Simulation summary

| Crystal | Space group | Case | Theory | Result |
|---|---|---|---|---|
| AsPO4 | No. 62 | 3d core orbital of arsenic, reference: arsenic, in space group 166 | r²SCAN | binding energy EB (E_VBM = 0) 42.51 eV; shift in binding energy 0.81 eV; initial-state shift -1.29 eV; screening correction to the initial-state core-level shift 2.10 eV |
| monoclinic AlGaO3 | No. 12 | 2p3/2 core orbital of aluminum | HSE06 | binding energy EB (E_VBM = 0) 71.21 eV |
| Ruddlesden–Popper Ti2Sr3O7 | No. 139 | 3d5/2 core orbital of strontium | HSE06 | binding energy EB (E_VBM = 0) 129.57 eV |
| SnCa2O4 | No. 55 | 1s core orbital of oxygen | HSE06 | binding energy EB (E_VBM = 0) 526.13 eV |
| InAlN2 | Pmc21 | Al 2p3/2 core level | HSE06 | binding energy EB (E_VBM = 0) 71.10 eV |
| wurtzite-derived BeSiN2 | - | 1s core orbital of beryllium, reference: beryllium, in space group 194 | r²SCAN | binding energy EB (E_VBM = 0) 110.40 eV; shift in binding energy -1.40 eV; initial-state shift -3.13 eV; screening correction to the initial-state core-level shift 1.73 eV |
| SO3 | No. 14 | 1s core orbital of oxygen | HSE06 | binding energy EB (E_VBM = 0) 528.44 eV |
| ZnTa2O6 | P42/mnm | O 1s core level, reference: IrO2, in space group 136 | r²SCAN | binding energy EB (E_VBM = 0) 528.27 eV; shift in binding energy -1.73 eV; initial-state shift -3.13 eV; screening correction to the initial-state core-level shift 1.40 eV |
| 1T-SnS2 | - | 3d core orbital of tin, reference: white tin, in space group 141 | r²SCAN | binding energy EB (E_VBM = 0) 485.14 eV; shift in binding energy 0.24 eV; initial-state shift -0.73 eV; screening correction to the initial-state core-level shift 0.97 eV |
| InP | - | 2p core orbital of phosphorus, reference: CoP, in space group 62 | r²SCAN | binding energy EB (E_VBM = 0) 127.63 eV; shift in binding energy -1.87 eV; initial-state shift -2.19 eV; screening correction to the initial-state core-level shift 0.31 eV |
| YAl3N4 | Cm | Al 2p core level, reference: aluminium, in space group 225 | r²SCAN | binding energy EB (E_VBM = 0) 72.06 eV; shift in binding energy -0.64 eV; initial-state shift -2.28 eV; screening correction to the initial-state core-level shift 1.64 eV |
| double perovskite WCa3O6 | - | 2p3/2 core orbital of calcium | HSE06 | binding energy EB (E_VBM = 0) 342.48 eV |
| ScCuBaSe3 | No. 63 | 2p core orbital of copper, reference: copper, in space group 225 | r²SCAN | binding energy EB (E_VBM = 0) 932.45 eV; shift in binding energy -0.25 eV; initial-state shift -1.14 eV; screening correction to the initial-state core-level shift 0.89 eV |
| GeAsSe | No. 52 | 3d core orbital of arsenic, reference: arsenic, in space group 166 | r²SCAN | binding energy EB (E_VBM = 0) 40.43 eV; shift in binding energy -1.27 eV; initial-state shift -1.60 eV; screening correction to the initial-state core-level shift 0.33 eV |
| VInO4 | No. 63 | 1s core orbital of oxygen | HSE06 | binding energy EB (E_VBM = 0) 526.54 eV |
| BiSb3Te6 | R-3m | Te 3d5/2 core level | HSE06 | binding energy EB (E_VBM = 0) 569.36 eV |
| AlZnAsS | No. 160 | 3d5/2 core orbital of arsenic | HSE06 | binding energy EB (E_VBM = 0) 39.38 eV |
| YAG (Al5Y3O12) | - | 3d core orbital of yttrium, reference: yttrium, in space group 194 | r²SCAN | binding energy EB (E_VBM = 0) 154.82 eV; shift in binding energy -0.98 eV; initial-state shift -3.56 eV; screening correction to the initial-state core-level shift 2.57 eV |
| VMgO3 | No. 63 | 2p3/2 core orbital of magnesium | r²SCAN+U | binding energy EB (E_VBM = 0) 50.59 eV |
| IrPtSr2O6 | No. 12 | 1s core orbital of oxygen, reference: IrO2, in space group 136 | r²SCAN | binding energy EB (E_VBM = 0) 528.71 eV; shift in binding energy -1.29 eV; initial-state shift -1.48 eV; screening correction to the initial-state core-level shift 0.19 eV |
| VP2O7 | No. 4 | 1s core orbital of oxygen, reference: IrO2, in space group 136 | r²SCAN | binding energy EB (E_VBM = 0) 530.46 eV; shift in binding energy 0.46 eV; initial-state shift -1.74 eV; screening correction to the initial-state core-level shift 2.20 eV |
| Ca6MoO8 | I4/mmm | O 1s core level | r²SCAN+U | binding energy EB (E_VBM = 0) 529.17 eV |
| TeO3 | No. 167 | 3d5/2 core orbital of tellurium | HSE06 | binding energy EB (E_VBM = 0) 570.81 eV |
| dolomite-type CaSnB2O6 | - | 1s core orbital of boron | HSE06 | binding energy EB (E_VBM = 0) 188.04 eV |
| chalcopyrite AlCuTe2 | - | 2p core orbital of copper, reference: copper, in space group 225 | r²SCAN | binding energy EB (E_VBM = 0) 932.64 eV; shift in binding energy -0.06 eV; initial-state shift -1.14 eV; screening correction to the initial-state core-level shift 1.08 eV |
| ordered AgGa0.5Al0.5O2 | No. 164 | 2p core orbital of aluminum, reference: aluminium, in space group 225 | r²SCAN | binding energy EB (E_VBM = 0) 72.82 eV; shift in binding energy 0.12 eV; initial-state shift -1.84 eV; screening correction to the initial-state core-level shift 1.96 eV |
| spinel Ni2GeO4 | - | 2p3/2 core orbital of nickel | HSE06 | binding energy EB (E_VBM = 0) 851.56 eV |
| ordered InAs0.875P0.125 | No. 216 | 3d core orbital of indium, reference: indium, in space group 139 | r²SCAN | binding energy EB (E_VBM = 0) 443.93 eV; shift in binding energy 0.03 eV; initial-state shift -0.50 eV; screening correction to the initial-state core-level shift 0.53 eV |
| RhCuF6 | No. 148 | 2p3/2 core orbital of copper | HSE06 | binding energy EB (E_VBM = 0) 928.65 eV |
| ordered LiTa0.75Nb0.25O3 | No. 146 | 4f7/2 core orbital of tantalum | HSE06 | binding energy EB (E_VBM = 0) 22.35 eV |
| wurtzite BP | - | 2p3/2 core orbital of phosphorus | HSE06 | binding energy EB (E_VBM = 0) 129.48 eV |
| hibonite (Al12CaO19) | - | 2p core orbital of aluminum, reference: aluminium, in space group 225 | r²SCAN | binding energy EB (E_VBM = 0) 72.56 eV; shift in binding energy -0.14 eV; initial-state shift -2.65 eV; screening correction to the initial-state core-level shift 2.51 eV |